- gas-phase conversion of Pt(CH3)I(CO)2 to PtI2(CO)2 via protonolysis by HI with release of CH4: PW6B95-D3(BJ)//ωB97X-D3(BJ) (remark: the same calculation in ωB97M-V missed its lab check on activation energies) ΔH‡ (298 K, singlet path, vs. separated reactants) 86.8 kJ/mol
- H-decorated As vacancy near the Al2O3 interface on the Ga-terminated GaAs(001) surface, 1.7 Å into the GaAs from interface 1, the upper cation-terminated (001) face of GaAs against Al2O3: HISS (remark: one site in one model; includes a wider rearrangement of the stack; the passivant doesn't stay bonded at the defect; its depth differs with its charge; not checked against measurements) passivation energy referenced to molecular H2 (negative = exothermic, E_F at mid-gap of GaAs) -0.54 eV
- tantalum trialuminide (TaAl3) (I4/mmm), D022 structure, in shear on (001) along [010], other stresses relaxed: DFT-r2SCAN bond distance r_Ta–Al (bond with the largest elongation, shear strain 17.5%) 3.225 angstrom, bond distance r_Ta–Al (bond with the largest elongation, shear strain 21%) 3.316 angstrom
- transition state of the first step in aqueous-phase Si-O cleavage of the SiO2 model compound SiF3-OSi(OH)3 by F⁻, 1 further explicit water, etchant at 1 mol/L, associative path; at this point: Si-F forms: ωB97M-V/SMD//B3LYP-D4 Wiberg bond index (WBI) for the Si-O bond to the departing group 0.80, intrinsic atomic orbital partial charge on the central silicon atom 2.12 e, leaving O atom charge (IAO) -1.02 e, Si-F WBO (bond being formed) 0.07
- alpha-Al2O3 (R-3c), C on O's site next to N on O's site, charge +2, C1 symmetry, atom: the defect's N, with 1 C, 4 Al and 1 O as neighbours: DFT-r2SCAN highest single-atom vibrational wavenumber with all other atoms frozen 834 cm⁻¹, Einstein wavenumber along the intermediate principal axis (all other atoms fixed) 736 cm⁻¹, ν̃_E (softest axis, all other atoms fixed) 579 cm⁻¹
- gaseous CF3SH, name: trifluoromethanethiol: G0W0@ωB97X-D3(BJ)//ωB97X-D3(BJ) (remark: not checked against measurements) binding energy of the occupied level numbered 9 from the HOMO, degenerate sets counted once 20.7 eV, binding energy of the occupied level numbered 10 from the HOMO, degenerate sets counted once 23.1 eV, binding energy of the occupied level numbered 11 from the HOMO, degenerate sets counted once 25.3 eV, binding energy of the occupied level numbered 12 from the HOMO, degenerate sets counted once 38.7 eV, binding energy of the occupied level numbered 13 from the HOMO, degenerate sets counted once 41.3 eV
- gaseous Si2H4, name: disilene: binary-encounter-Bethe (BEB) theory on G0W0 levels//ωB97X-D3(BJ) (remark: not checked against measurements) σ_ion (total, electron impact, 70 eV) 9.38 Å², σ_ion (total, electron impact, 100 eV) 8.46 Å², σ_ion (total, electron impact, 200 eV) 6.03 Å², σ_ion (total, electron impact, 500 eV) 3.26 Å², σ_ion (total, electron impact, 1000 eV) 1.91 Å²
- bare Co(0001) slab, Cl atom (bonded to 3 Co of the surface; one of 2 alike) of reacted WCl6 (split into Cl4W (on Co) and 2 × Cl (on Co)), coverage 1.19 per nm²: r2SCAN on r2SCAN+rVV10 geometries (remark: other products may be lower) Bader charge on Cl in the ground state -0.53 e, final-state partial charge on Cl from Bader analysis, including the charge of the core hole -0.04 e, increase in the adsorbate's Bader electron population with the core hole (an overestimate of the charge transfer) 0.64